trigonal ErAcNpO6 in P-31c | r2SCAN meta-GGA | shortest Np–O bond length: 2.07 Å | shortest Er–O bond length: 2.23 Å | shortest Ac–O bond length: 2.56 Å